## Eu1 Pd3, (111) film, around 7 angstroms thick, outermost europium swapped out for lanthanum
r²SCAN results
average DOS within approximately ±0.2 eV of the Fermi level: 0.601 states/eV per atom
degree of spin polarisation around EF: 34.75 %
largest local magnetic moment (spin contribution): 6.528 μB

## Nb6NiCu in I4/mmm, (100) surface, 9.3 Å film
HISS results
average DOS within approximately ±0.2 eV of the Fermi level: 0.724 states/eV per atom